DFT results

[HSE03] tetragonal ordered PbZr0.5Ti0.5O3 in No. 123: calculated Eg^dir = 3.120 eV
[HSE06@PBE] InGa2N3 in P3m1: calculated Eg^dir = 1.366 eV